Calculated properties

the gas-phase ligand exchange Ta(N(CH3)2)5 + SiH2Cl2 → TaH(N(CH3)2)4 + SiHCl2N(CH3)2 by transition-state theory with Eckart tunneling on PW6B95-D3(BJ)//ωB97X-D3(BJ) (remark: not checked against measurements; overstated, as the saddle lies below the reactants) → log10 of the high-pressure-limit rate constant (cm³ molecule⁻¹ s⁻¹) at 100 °C -17.8, log10 of the high-pressure-limit rate constant (cm³ molecule⁻¹ s⁻¹) at 200 °C -17.8, log10 of the high-pressure-limit rate constant (cm³ molecule⁻¹ s⁻¹) at 300 °C -17.7, log10 of the high-pressure-limit rate constant (cm³ molecule⁻¹ s⁻¹) at 400 °C -17.7
WOF4(g) + (CH3)3CNH2(g) → WO((CH3)3CNH)F3(g) + HF(g) by transition-state theory with Eckart tunneling on ωB97M-V//ωB97X-D3(BJ) (remark: this method missed its lab check on rates) → log10 of the high-pressure-limit rate constant (cm³ molecule⁻¹ s⁻¹) at 100 °C -17.9, log10 of the high-pressure-limit rate constant (cm³ molecule⁻¹ s⁻¹) at 200 °C -17.1, log10 of the high-pressure-limit rate constant (cm³ molecule⁻¹ s⁻¹) at 300 °C -16.6, log10 of the high-pressure-limit rate constant (cm³ molecule⁻¹ s⁻¹) at 400 °C -16.2
the gas-phase reaction Hf(CH3)2Cp2 + HOSiH2OSiH2OH → Hf(OSiH2OSiH2OH)(CH3)Cp2 + CH4, path: direct proton transfer from the second OH; second reactant: a molecular model of a pair of neighbouring silanols; surface modeled: silica by transition-state theory with Eckart tunneling on r2SCAN-D4//ωB97X-D3(BJ) (remark: not checked against measurements) → log10 of the high-pressure-limit rate constant (cm³ molecule⁻¹ s⁻¹) at 100 °C -18.0, log10 of the high-pressure-limit rate constant (cm³ molecule⁻¹ s⁻¹) at 200 °C -17.9, log10 of the high-pressure-limit rate constant (cm³ molecule⁻¹ s⁻¹) at 300 °C -17.9, log10 of the high-pressure-limit rate constant (cm³ molecule⁻¹ s⁻¹) at 400 °C -17.8
homogeneous gas-phase protolytic reaction between HfCl4 and HBr producing HfBrCl3 and HCl by transition-state theory with Eckart tunneling on ωB97M-V//ωB97X-D3(BJ) (remark: this method missed its lab check on rates) → log10 of the high-pressure-limit rate constant (cm³ molecule⁻¹ s⁻¹) at 100 °C -17.0, log10 of the high-pressure-limit rate constant (cm³ molecule⁻¹ s⁻¹) at 200 °C -16.1, log10 of the high-pressure-limit rate constant (cm³ molecule⁻¹ s⁻¹) at 300 °C -15.4, log10 of the high-pressure-limit rate constant (cm³ molecule⁻¹ s⁻¹) at 400 °C -15.0
reaction HfI4(g) + SiH2Cl2(g) → Hf(SiHCl2)I3(g) + HI(g) by transition-state theory with Eckart tunneling on ωB97M-V//ωB97X-D3(BJ) (remark: not checked against measurements) → log10 of the high-pressure-limit rate constant (cm³ molecule⁻¹ s⁻¹) at 100 °C -39.2, log10 of the high-pressure-limit rate constant (cm³ molecule⁻¹ s⁻¹) at 200 °C -33.9, log10 of the high-pressure-limit rate constant (cm³ molecule⁻¹ s⁻¹) at 300 °C -30.4, log10 of the high-pressure-limit rate constant (cm³ molecule⁻¹ s⁻¹) at 400 °C -28.0
bimolecular gas-phase abstraction step NH2 + Nb(CH3O)5 → NH3 + Nb(CH3O)4(HCHO) by transition-state theory with Eckart tunneling on PW6B95-D3(BJ)//ωB97X-D3(BJ) (remark: not checked against measurements; overstated, as the saddle lies below the reactants) → log10 of the high-pressure-limit rate constant (cm³ molecule⁻¹ s⁻¹) at 100 °C -11.2, log10 of the high-pressure-limit rate constant (cm³ molecule⁻¹ s⁻¹) at 200 °C -11.8, log10 of the high-pressure-limit rate constant (cm³ molecule⁻¹ s⁻¹) at 300 °C -12.1, log10 of the high-pressure-limit rate constant (cm³ molecule⁻¹ s⁻¹) at 400 °C -12.3
ligand-exchange pathway from TaH2I3 + AlH3 to TaH3I2 + AlH2I in the gas phase by transition-state theory with Eckart tunneling on r2SCAN-D4//ωB97X-D3(BJ) (remark: not checked against measurements; in ωB97M-V at 300 °C it's limited by collisions, so only an upper bound; overstated, as the saddle lies below the reactants; the pair may be trapped as a complex) → log10 of the high-pressure-limit rate constant (cm³ molecule⁻¹ s⁻¹) at 100 °C -9.5, log10 of the high-pressure-limit rate constant (cm³ molecule⁻¹ s⁻¹) at 200 °C -9.4, log10 of the high-pressure-limit rate constant (cm³ molecule⁻¹ s⁻¹) at 300 °C -9.3, log10 of the high-pressure-limit rate constant (cm³ molecule⁻¹ s⁻¹) at 400 °C -9.3
homogeneous gas-phase protolytic reaction between TaI5 and CH3SH producing Ta(CH3S)I4 and HI by transition-state theory with Eckart tunneling on ωB97M-V//ωB97X-D3(BJ) (remark: this method missed its lab check on rates) → log10 of the high-pressure-limit rate constant (cm³ molecule⁻¹ s⁻¹) at 100 °C -18.1, log10 of the high-pressure-limit rate constant (cm³ molecule⁻¹ s⁻¹) at 200 °C -17.3, log10 of the high-pressure-limit rate constant (cm³ molecule⁻¹ s⁻¹) at 300 °C -16.8, log10 of the high-pressure-limit rate constant (cm³ molecule⁻¹ s⁻¹) at 400 °C -16.4
homogeneous gas-phase protolytic reaction between SiH2I2 and CH3CH(CH3)OH producing SiH2IOCH(CH3)2 and HI by transition-state theory with Eckart tunneling on ωB97M-V//ωB97X-D3(BJ) (remark: this method missed its lab check on rates) → log10 of the high-pressure-limit rate constant (cm³ molecule⁻¹ s⁻¹) at 100 °C -17.8, log10 of the high-pressure-limit rate constant (cm³ molecule⁻¹ s⁻¹) at 200 °C -17.3, log10 of the high-pressure-limit rate constant (cm³ molecule⁻¹ s⁻¹) at 300 °C -17.0, log10 of the high-pressure-limit rate constant (cm³ molecule⁻¹ s⁻¹) at 400 °C -16.8
protonolysis channel of the gas-phase RhF6 + CH3CH(CH3)OH reaction leading to Rh(CH3CH(CH3)O)F5 + HF by transition-state theory with Eckart tunneling on PW6B95-D3(BJ)//ωB97X-D3(BJ) (remark: the same calculation in ωB97M-V missed its lab check on rates; in ωB97M-V at 300 °C it's limited by collisions, so only an upper bound; needs a change of spin, so may be far slower; overstated, as the saddle lies below the reactants) → base-10 logarithm of the bimolecular rate constant in cm³/(molecule·s) at 100 °C for the quartet pathway in the high-pressure limit -9.5, base-10 logarithm of the bimolecular rate constant in cm³/(molecule·s) at 200 °C for the quartet pathway in the high-pressure limit -9.5, base-10 logarithm of the bimolecular rate constant in cm³/(molecule·s) at 300 °C for the quartet pathway in the high-pressure limit -9.5, base-10 logarithm of the bimolecular rate constant in cm³/(molecule·s) at 400 °C for the quartet pathway in the high-pressure limit -9.8
gas-phase oxidative addition of GeH4 at Pt(CH3)2(cod) to form PtH(GeH3)(CH3)2(cod), cod: 1,5-cyclooctadiene by transition-state theory with Eckart tunneling on PW6B95-D3(BJ)//ωB97X-D3(BJ) (remark: the same calculation in ωB97M-V missed its lab check on rates; may be far slower at low pressure) → log10 of the high-pressure-limit rate constant (cm³ molecule⁻¹ s⁻¹) at 100 °C -23.9, log10 of the high-pressure-limit rate constant (cm³ molecule⁻¹ s⁻¹) at 200 °C -21.9, log10 of the high-pressure-limit rate constant (cm³ molecule⁻¹ s⁻¹) at 300 °C -20.5, log10 of the high-pressure-limit rate constant (cm³ molecule⁻¹ s⁻¹) at 400 °C -19.6
the gas-phase abstraction Ni(EtCp)2 + CH3 → Ni(cyclo[C(CHCH3)CHCHCHCH])(EtCp) + CH4 by transition-state theory with Eckart tunneling on ωB97M-V//ωB97X-D3(BJ) (remark: not checked against measurements; spin-contaminated; part of the path wasn't followed, so the barrier may be higher) → log10 of the high-pressure-limit rate constant (cm³ molecule⁻¹ s⁻¹) at 100 °C -17.3, log10 of the high-pressure-limit rate constant (cm³ molecule⁻¹ s⁻¹) at 200 °C -16.6, log10 of the high-pressure-limit rate constant (cm³ molecule⁻¹ s⁻¹) at 300 °C -16.1, log10 of the high-pressure-limit rate constant (cm³ molecule⁻¹ s⁻¹) at 400 °C -15.6
the gas-phase insertion SiBr4 + GeH2 → GeH2BrSiBr3 by transition-state theory with Eckart tunneling on PW6B95-D3(BJ)//ωB97X-D3(BJ) (remark: the same calculation in ωB97M-V missed its lab check on rates; overstated, as the saddle lies below the reactants; may be far slower at low pressure) → log10 of the high-pressure-limit rate constant (cm³ molecule⁻¹ s⁻¹) at 100 °C -12.5, log10 of the high-pressure-limit rate constant (cm³ molecule⁻¹ s⁻¹) at 200 °C -12.7, log10 of the high-pressure-limit rate constant (cm³ molecule⁻¹ s⁻¹) at 300 °C -12.9, log10 of the high-pressure-limit rate constant (cm³ molecule⁻¹ s⁻¹) at 400 °C -12.9
protonolysis channel of the gas-phase NbI5 + HN(CH3)2 reaction leading to Nb(N(CH3)2)I4 + HI by transition-state theory with Eckart tunneling on r2SCAN-D4//ωB97X-D3(BJ) (remark: the same calculation in ωB97M-V missed its lab check on rates; one step's saddle wasn't found in DFT) → log10 of the high-pressure-limit rate constant (cm³ molecule⁻¹ s⁻¹) at 100 °C -15.2, log10 of the high-pressure-limit rate constant (cm³ molecule⁻¹ s⁻¹) at 200 °C -15.1, log10 of the high-pressure-limit rate constant (cm³ molecule⁻¹ s⁻¹) at 300 °C -14.9, log10 of the high-pressure-limit rate constant (cm³ molecule⁻¹ s⁻¹) at 400 °C -14.8
Pt(CH3)2(CO)2 + N2O → PtO(CH3)2(CO)2 + N2 (O transfer, gas phase) by transition-state theory with Eckart tunneling on PW6B95-D3(BJ)//ωB97X-D3(BJ) (remark: the same calculation in ωB97M-V missed its lab check on rates; a far lower saddle may exist) → log10 of the high-pressure-limit rate constant (cm³ molecule⁻¹ s⁻¹) at 100 °C -44.4, log10 of the high-pressure-limit rate constant (cm³ molecule⁻¹ s⁻¹) at 200 °C -37.7, log10 of the high-pressure-limit rate constant (cm³ molecule⁻¹ s⁻¹) at 300 °C -33.3, log10 of the high-pressure-limit rate constant (cm³ molecule⁻¹ s⁻¹) at 400 °C -30.2
reaction MoO2F2(g) + Si2Cl6(g) → MoO2(SiCl3)F(g) + SiCl3F(g) by transition-state theory with Eckart tunneling on ωB97M-V//ωB97X-D3(BJ) (remark: not checked against measurements) → log10 of the high-pressure-limit rate constant (cm³ molecule⁻¹ s⁻¹) at 100 °C -42.7, log10 of the high-pressure-limit rate constant (cm³ molecule⁻¹ s⁻¹) at 200 °C -37.0, log10 of the high-pressure-limit rate constant (cm³ molecule⁻¹ s⁻¹) at 300 °C -33.2, log10 of the high-pressure-limit rate constant (cm³ molecule⁻¹ s⁻¹) at 400 °C -30.5
the gas-phase protolysis RuCp2 + HBr → RuCpBr + CpH by transition-state theory with Eckart tunneling on r2SCAN-D4//ωB97X-D3(BJ) (remark: the same calculation in ωB97M-V missed its lab check on rates) → log10 of the high-pressure-limit rate constant (cm³ molecule⁻¹ s⁻¹) at 100 °C -29.6, log10 of the high-pressure-limit rate constant (cm³ molecule⁻¹ s⁻¹) at 200 °C -25.1, log10 of the high-pressure-limit rate constant (cm³ molecule⁻¹ s⁻¹) at 300 °C -22.8, log10 of the high-pressure-limit rate constant (cm³ molecule⁻¹ s⁻¹) at 400 °C -21.3
the gas-phase ligand exchange SiH(CH3)2(N(CH3)2) + Al(CH3)3 → Si(CH3)3(N(CH3)2) + AlH(CH3)2 by transition-state theory with Eckart tunneling on PW6B95-D3(BJ)//ωB97X-D3(BJ) (remark: not checked against measurements) → log10 of the high-pressure-limit rate constant (cm³ molecule⁻¹ s⁻¹) at 100 °C -26.3, log10 of the high-pressure-limit rate constant (cm³ molecule⁻¹ s⁻¹) at 200 °C -24.4, log10 of the high-pressure-limit rate constant (cm³ molecule⁻¹ s⁻¹) at 300 °C -23.1, log10 of the high-pressure-limit rate constant (cm³ molecule⁻¹ s⁻¹) at 400 °C -22.1
gas-phase oxidative addition Ir(acac)(cod) + N2H4 → Ir(acac)(NH2)2(cod), acac: acetylacetonate, cod: 1,5-cyclooctadiene by transition-state theory with Eckart tunneling on r2SCAN-D4//ωB97X-D3(BJ) (remark: the same calculation in ωB97M-V missed its lab check on rates; spin-contaminated; may be far slower at low pressure) → log10 of the high-pressure-limit rate constant (cm³ molecule⁻¹ s⁻¹) at 100 °C -34.0, log10 of the high-pressure-limit rate constant (cm³ molecule⁻¹ s⁻¹) at 200 °C -30.0, log10 of the high-pressure-limit rate constant (cm³ molecule⁻¹ s⁻¹) at 300 °C -27.3, log10 of the high-pressure-limit rate constant (cm³ molecule⁻¹ s⁻¹) at 400 °C -25.3
homogeneous gas-phase protolytic reaction between SnClF3 and HF producing SnF4 and HCl by transition-state theory with Eckart tunneling on ωB97M-V//ωB97X-D3(BJ) (remark: this method missed its lab check on rates) → log10 of the high-pressure-limit rate constant (cm³ molecule⁻¹ s⁻¹) at 100 °C -20.3, log10 of the high-pressure-limit rate constant (cm³ molecule⁻¹ s⁻¹) at 200 °C -18.8, log10 of the high-pressure-limit rate constant (cm³ molecule⁻¹ s⁻¹) at 300 °C -17.8, log10 of the high-pressure-limit rate constant (cm³ molecule⁻¹ s⁻¹) at 400 °C -17.0
the gas-phase abstraction W(CH3)6 + NH2 → W(CH2)(CH3)5 + NH3 by transition-state theory with Eckart tunneling on PW6B95-D3(BJ)//ωB97X-D3(BJ) (remark: not checked against measurements) → log10 of the high-pressure-limit rate constant (cm³ molecule⁻¹ s⁻¹) at 100 °C -14.2, log10 of the high-pressure-limit rate constant (cm³ molecule⁻¹ s⁻¹) at 200 °C -14.0, log10 of the high-pressure-limit rate constant (cm³ molecule⁻¹ s⁻¹) at 300 °C -13.8, log10 of the high-pressure-limit rate constant (cm³ molecule⁻¹ s⁻¹) at 400 °C -13.7
ligand-exchange pathway from WHCl5 + BH3 to WH2Cl4 + BH2Cl in the gas phase by transition-state theory with Eckart tunneling on ωB97M-V//ωB97X-D3(BJ) (ωB97X-V for some structures) (remark: not checked against measurements; in ωB97M-V at 300 °C it's limited by collisions, so only an upper bound; overstated, as the saddle lies below the reactants; another path may be far faster) → log10 of the high-pressure-limit rate constant (cm³ molecule⁻¹ s⁻¹) at 100 °C -9.2, log10 of the high-pressure-limit rate constant (cm³ molecule⁻¹ s⁻¹) at 200 °C -9.2, log10 of the high-pressure-limit rate constant (cm³ molecule⁻¹ s⁻¹) at 300 °C -9.2, log10 of the high-pressure-limit rate constant (cm³ molecule⁻¹ s⁻¹) at 400 °C -9.3
the gas-phase oxidative addition Pt(CH3)2 + HF → PtH(CH3)2F by transition-state theory with Eckart tunneling on PBE0-D3(BJ)//ωB97X-D3(BJ) (remark: the same calculation in ωB97M-V missed its lab check on rates; may be far slower at low pressure) → log10 of the high-pressure-limit rate constant (cm³ molecule⁻¹ s⁻¹) at 100 °C -19.6, log10 of the high-pressure-limit rate constant (cm³ molecule⁻¹ s⁻¹) at 200 °C -18.1, log10 of the high-pressure-limit rate constant (cm³ molecule⁻¹ s⁻¹) at 300 °C -17.1, log10 of the high-pressure-limit rate constant (cm³ molecule⁻¹ s⁻¹) at 400 °C -16.4
homogeneous gas-phase protolytic reaction between GeH(NH2)3 and NH3 producing Ge(NH2)4 and H2 by transition-state theory with Eckart tunneling on ωB97M-V//ωB97X-D3(BJ) (remark: this method missed its lab check on rates) → log10 of the high-pressure-limit rate constant (cm³ molecule⁻¹ s⁻¹) at 100 °C -35.9, log10 of the high-pressure-limit rate constant (cm³ molecule⁻¹ s⁻¹) at 200 °C -31.4, log10 of the high-pressure-limit rate constant (cm³ molecule⁻¹ s⁻¹) at 300 °C -28.4, log10 of the high-pressure-limit rate constant (cm³ molecule⁻¹ s⁻¹) at 400 °C -26.2